Computed values

According to GGA-PBEsol, the (100) surface of TiRhSi (space group Pnma) (9.3 Å film) has a surface formation energy of 2.63 J/m².
According to GGA-PBEsol, Al substituting for Ge (next to 4 Ni, 4 Pt and 1 Rh) in RhPtNi2Ge2 (space group P4mm) (12.5% Al) has a near-Fermi-level density of states (DOS, window half-width ≈ 0.4 eV) of 0.564 states/eV per atom.
At the r²SCAN+rVV10 level, the (110) surface of TaRuO4 (space group I41md) (9.6 Å film) shows a largest local magnetic moment (spin contribution) of 0.779 μB.
At the HSE level, a MoRhPt(1 1 0) slab (space group I4mm) (3.9 Å film) (remark: doubtful: it includes the strain energy of another functional's geometry) shows a surface formation energy of 2.62 J/m².
At the r²SCAN level, a neutral Ga-on-Zr antisite (site 1 of 2) in Zr4AuGaN2 (space group P-6m2) (32-atom cell, from the pure elements) shows a defect formation energy of 3.10 eV.
According to HSE12, a (100) thin film of CaPdBi (about 11 Å thick (on the ordered crystal's own axes), with Zn for the outermost Bi) has a near-Fermi-level density of states (DOS, window half-width ≈ 0.2 eV) of 0.371 states/eV per atom.
At the HSE level, an ordered Mn2Ga0.5Al2.5(1 0 0) slab (space group C2/m) (11.8 Å film) (remark: doubtful: it includes the strain energy of another functional's geometry) shows a surface formation energy of 1.40 J/m².
According to r²SCAN, the (100) surface of Pd8Cu2In (space group C2/m) (19.8 Å film) has a near-Fermi-level density of states (DOS, window half-width ≈ 0.2 eV) of 0.824 states/eV per atom.
At the vdW-DF2 level, 2H-ScCuO2 (space group P63/mmc) shows a computed widest band gap in the vicinity of the Fermi level of 2.473 eV and a computed HOMO-LUMO gap of 2.473 eV. Experiment gives ScCuO2 (phase not stated) an optical gap of 3.3 eV.
At the r²SCAN level, Y substituting for Ta in 1T-TaS2 (space group P-3m1) (1 in 9) (remark: doubtful: it includes the strain energy of another functional's geometry) shows a ΔE_sub of -1.72 eV.
According to GGA-PBEsol, a LaAgCuGe2(1 0 0) slab (space group I-4m2) (8.5 Å film) has a near-Fermi-level density of states (DOS, window half-width ≈ 0.2 eV) of 0.548 states/eV per atom.
According to HSE, a Ta2Mo(1 0 0) slab (space group C2/m) (16.0 Å film) has a near-Fermi-level density of states (DOS, window half-width ≈ 0.2 eV) of 0.780 states/eV per atom.